Simulation summary

According to r2SCAN+rVV10, Si(NH3)2F4 (space group P21/c) has a formation energy of -1.67 eV per atom.